DFT results

Formula; Space group; Case; Theory; Result
PdCuKS3; C2/m; -; r²SCAN; cell volume per atom 27.2 A^3/atom
Be2Lu2O5; C2/c; -; HSE06; cell volume per atom 9.9 A^3/atom
AlMn3H; P4mm; -; r²SCAN; "highest magnetic moment on any atom 2.68 μB; saturation magnetisation μ_0M_s 0.00 T; abs((N_↑ − N_↓)/(N_↑ + N_↓)) at EF 0.0 %; energy by which FM order is favored over the best competing order -58 meV per magnetic atom"
NiAl2GeO6; R3; -; r2SCAN+U; D_calc 5.18 g/cm³
PbCsAsO4; Pnma; compare: structure; LDA against the same structure; LDA energy above the lower-energy polymorph in the trial report 29 meV atom⁻¹
alpha-KHF2; -; -; HSE06; calculated minimum direct band gap 9.40 eV
Al2Ir2La; I4/mmm; -; r²SCAN; total magnetic moment per atom 0.00 μ_B/atom
NbNiO4; I41md; -; r²SCAN; enthalpy of formation -2.07 eV/atom
Mn3MoB4; Pm; -; r²SCAN; cell volume per atom 9.1 A^3/atom
Ni2LiSi; Fm-3m; -; PBE; cell volume per atom 10.7 A^3/atom
NbCo3N4; P-43m; -; r²SCAN; "highest magnetic moment on any atom 1.87 μB; saturation magnetisation μ_0M_s 0.27 T; abs((N_↑ − N_↓)/(N_↑ + N_↓)) at EF 71 %; energy by which FM order is favored over the best competing order -131 meV per magnetic atom"
Pt2ScSi; Cmcm; -; r²SCAN; "D_calc 12.11 g/cm³; formation energy ΔEcp relative to the most competing phases -4 meV atom⁻¹; atomization energy per atom 6.23 eV/atom; DOS at the Fermi level 0.25 per eV per atom"
Lu2SbSe2I5; Pm; -; rev-vdW-DF2; "D_calc 5.44 g/cm³; formation energy ΔEcp relative to the most competing phases 102 meV atom⁻¹"
Be11C4N2; P63mc; -; r²SCAN; calculated minimum direct band gap 3.04 eV
BiSrLi; Pnma; -; r2SCAN+rVV10; enthalpy of formation -1.01 eV/atom
CdClF; Pmn21; -; r²SCAN; "D_calc 4.96 g/cm³; atomization energy per atom 2.97 eV/atom"